## monoclinic hafnium dioxide, hydrogen-nitrogen pair (H_i–N_i), spin-polarized, total moment 1 μB at charge state +1 and 0 μB at charge state 0, not the lowest-energy structure but a metastable one at charge state 0
DD-r²SCAN results
remark: one charge is never the lowest (negative U); such values missed their lab check
luminescence band width at 0 K for capture of an electron by the defect with charge +1: 0.61 eV